1. hexagonal V3TaTe8 in P-6m2, hexagonal, neutral Va_Te defect (site 2 of 4), 36-atom cell: rVV10 mean density of states in a window of roughly ±0.4 eV centred on E_F 0.608 states/eV per atom, spin polarization near the Fermi level -8.47 %, total magnetic moment per cell 8.073 μB, maximum spin magnetic moment on a single atom 1.015 μB
2. Sr2InSbO6 in C2/m, neutral Sr vacancy, 30-atom cell, from the pure elements: r2SCAN+D4 (remark: doubtful: it includes the strain energy of another functional's geometry) energy of formation 10.26 eV
3. rhombohedral FeBiO3, Lu_Bi defect, 1 in 8: r²SCAN a 5.546 Å, c 13.83 Å, average of the 6 shortest interatomic distances from the doping site 2.277 Å, volume change per atom -1.415 %
4. monoclinic ordered InP0.6As0.2Sb0.2 in Cm, monoclinic, neutral Vac_In defect (next to 2 As, 1 P and 1 Sb), 30-atom cell: HSE calculated largest energy gap near the Fermi level 0.319 eV, calculated highest occupied to lowest unoccupied eigenvalue gap 0.319 eV, total magnetic moment per cell 1 μB, maximum spin magnetic moment on a single atom 0.177 μB
5. rhombohedral HfLa2SrO6 in R3, rhombohedral, neutral Vac_La defect (site 1 of 2), 40-atom cell: HISS (remark: doubtful) calculated largest energy gap near the Fermi level 3.159 eV
6. tetragonal ordered Mg0.75Zn0.25O in P4/nmm, tetragonal, (1 0 0) slab, 7.5 Å film: r²SCAN γ_surf 2.29 J/m^2
7. orthorhombic MgCa2O3 in Immm, orthorhombic, (0 0 1) slab, 4.9 Å film: HSE ionization energy 3.75 eV
8. orthorhombic Ca5Ge3H in Fmmm, orthorhombic: r²SCAN mean density of states in a window of roughly ±0.4 eV centred on E_F 0.471 states/eV per atom